{"compound": "Fe3MnPtNi", "space_group": "P3m1", "method": "MACE-MPA-0 (machine-learned potential)", "remark": "without LO-TO splitting", "top zone-centre optical mode [cm^-1]": 251}
{"compound": "half-Heusler YNiBi", "method": "DFT (PBEsol)", "remark": "without LO-TO splitting", "top zone-centre optical mode [cm^-1]": 187}
{"compound": "ZrS2", "system": "freestanding sheet, +4.8% in-plane uniaxial strain perpendicular to the shortest lattice vector", "method": "DFT (PBEsol)", "remark": "without LO-TO splitting", "top zone-centre optical mode [cm^-1]": 328}
{"compound": "orthorhombic Ga2BAs3", "space_group": "Imm2", "system": "-2% (010) biaxial strain", "method": "DFT (PBE)", "remark": "without LO-TO splitting", "top zone-centre optical mode [cm^-1]": 594}